Computed values

Ru4Er3Si12 [Cmce, orthorhombic]; r2SCAN; plasma energy 1.92 eV; √⟨v_F²⟩ 3.44 ×10⁵ m/s; ρλ 49.7 ×10⁻¹⁶ Ω m²; lowest plasma frequency ω_p 1.90 eV; maximum plasma energy ħω_p 1.93 eV; ρλ product along the best axis 48.9 ×10⁻¹⁶ Ω m²
C14H20O2 [P-1, triclinic]; r²SCAN+rVV10; volume 8 Å3/atom